Within r²SCAN+rVV10 on r²SCAN geometries, (001) cleavage through a layer of substitutional Si on Mo sites in MoSi2 (space group I4/mmm, no. 139) (C11b-type, 2.44 Si atoms/nm², i.e. 1 per 4 in-plane primitive cells, neutral supercell, 1.33 Å gap between cut planes, Si on both fracture surfaces) (remark: not checked against measurements) is found to have a W_sep(with Si) − W_sep(pure) per Si atom for rigid cleavage of -2.52 eV, a rigid-block cohesive strength estimated at the separation of maximum traction in r2SCAN of 29.6 GPa and a relative change in peak traction compared with the pure crystal, estimated at the r2SCAN peak opening of -18.6 %.
(01-12) cleavage through a layer of substitutional Si on Al sites in Al2O3 (space group R-3c, no. 167) (corundum-type structure, 2.05 Si per nm² or 1 per 2 primitive cells of the plane, neutral cell, cut between atomic planes 1.35 Å apart, with O outermost on both sides) was studied in r²SCAN (remark: not checked against measurements), where its W_sep(with Si) − W_sep(pure) per Si atom for rigid cleavage equals -1.34 eV, its ideal cleavage strength (rigid separation) equals 40.7 GPa and its relative shift of the maximum traction from the pure-crystal value equals -5.5 %.